formula, space group, case, functional, median photon energy of the optical transitions [eV]
ordered Sn0.5Ge0.5O, Pc, +1% biaxial strain parallel to (010), MGGAC, 5.222